Q: What does PET-MAD-S 1.6 (machine-learned potential) give for monoclinic In₃Al₂N₃P₂ (space group Cm, #8)?
A: The V/N is 17 Å^3/atom.